First-principles data

[LAK on r2SCAN geometries] InGaZnO4 in a low-density amorphous state at 4.75 g/cm³, O atom (bonded to 2 In and 1 Ga; 3.63 Å from the defect) at an O vacancy (charge +2; the missing O was bonded to 3 In; nearest metals In at 2.4 Å, In at 2.6 Å, In at 2.9 Å, Zn at 3.1 Å and In at 4.0 Å) (remark: such values missed their lab check; a learned potential made the glass; the sign means little, as η is near 1): ¹⁷O quadrupole coupling constant (C_Q) = -3.86 MHz